First-principles data

Calculations on AlGaTe3 (P21/m) with LDA yield a hole mass (harmonic mean over directions) of 0.369 m_e.
Calculations on Ti4CuAg (P4/mmm) with r2SCAN yield a density of states within about 0.2 eV of the Fermi level of 0.557 states/eV per atom.
Calculations on HfRuCuSi2 (I-4m2) with r²SCAN+rVV10 yield a volume of 14.4 Å³/atom.
With r2SCAN, we obtain for tetragonal GaCaBa (P4/nmm) a resistivity times mean free path, ρλ (along c) of 68.63 10⁻¹⁶ Ω m².
With r2SCAN, we obtain for trigonal TaNbSi₂C₄ (P3m1) (-1.6% uniaxial strain along [11-20]) a mean transverse strain of 0.377 %.
Calculations on Rb2MgSnSe4 (I-4) with PET-OMAD-S (machine-learned potential) yield an energy of formation of -0.95 eV/atom.
With PBEsol, we obtain for BaRh2GaAs (I4mm) a lowest optical phonon at the zone centre (negative if imaginary) of 94.76 cm⁻¹.
Calculations on orthorhombic AlGa₃PAs₃ (Amm2) (+0.75% biaxial strain in the (001) plane) with GFN1-xTB (tight binding) (remark: without LO-TO splitting) yield a top optical phonon of 322 cm-1.
With PBEsol, we obtain for cubic AlCuIr₂ (Fm3̄m) a density of states within about 0.2 eV of the Fermi level of 0.954 states/eV per atom, a mean Fermi velocity of 3.819 10⁵ m/s, a shear modulus (Hill average) of 109.5 GPa, a Young's modulus (Hill average) of 287.2 GPa, a Poisson's ratio (Hill average) of 0.312 and a longitudinal speed of sound in a polycrystal of 5.153 km/s.
Calculations on monoclinic TaGeSi (C2/m) with r2SCAN (remark: doubtful) yield a Drude plasma energy (mean over directions) of 5.699 eV.
Calculations on trigonal SnAl₂Ru₃ (P3̄m1) (on the lattice of Fe3Al2Sn) with r2SCAN yield a mean distance to the nearest neighbour of 2.531 Å and a mean distance from the Ru site to its first shell of neighbours of 2.754 Å.
With r2SCAN, we obtain for monoclinic CrVSe₄ (P2/m) a net moment of 0.55 μB/atom.